Simulation summary

The O atom (of those within 4 Å) whose 1s level changes most at an O vacancy (charge +2) in a-InZnO (In:Zn = 1:3) was studied in r2SCAN with a full core hole (remark: such values missed their lab check; a learned potential made the glass; some sites include a lasting rearrangement of the glass), where its average centre of mass of the K-edge X-ray absorption spectra of the 6 oxygen atoms bound to 1 In and 3 Zn, taken between 528 and 548 eV with 1 eV broadening on an energy axis calibrated to the measured ZnO peak equals 538.58 eV, its mean O K-edge centroid energy for O bonded to 4 Zn (3 sites, 528–548 eV window, 1 eV broadening, calibrated against the experimental ZnO peak) equals 538.52 eV, its site-averaged O K-edge onset shift ΔE<sub>onset</sub> (16 sites, relative to the same atom in the defect-free cell) equals -0.24 eV, its shift of the O K-edge absorption threshold with respect to the same atom in the absence of the defect, minimum across 16 sites equals -1.01 eV, its maximum signed shift among 16 sites of the O K-edge NEXAFS onset from that of the same atom in the defect-free cell equals 0.52 eV and its 1σ spread in the O K-edge onset shift across 16 sites equals 0.42 eV.
Mn diffusion by exchange with a vacancy in NiAl in Pm-3m, no. 221 (occupying the Ni lattice site, associated with a missing Ni atom) was studied in optB86b-vdW on r2SCAN geometries (remark: not checked against measurements), where its solute–vacancy binding energy (positive = attractive) equals 0.04 eV.
Within r2SCAN, P at the Σ7 [-111] symmetric tilt boundary with a (321) boundary plane in bcc Mo (replacing Mo at the most open boundary site, coverage of one solute atom per 0.93 nm²) (remark: this method missed its lab check) is found to have a segregation energy ΔE<sub>seg</sub> from a bulk Mo substitutional site (negative if bound) of -0.37 eV.
A substitutional Ti atom in Si-I (charge -1, spin 1/2, about D2d symmetry, nucleus: Si with 4 Si at 2.33 to 2.36 Å, 3.89 Å from the atom with the most spin, mean of 8 alike) was studied in HSE06 (remark: sensitive to the k-mesh; the isotropic part lacks core polarization), where its ²⁹Si A-tensor principal component of least magnitude equals -21.9 MHz, its ²⁹Si principal hyperfine coupling constant (intermediate in magnitude) equals -22.0 MHz and its ²⁹Si HF tensor principal value A<sub>ii</sub> (largest in magnitude) equals -23.9 MHz.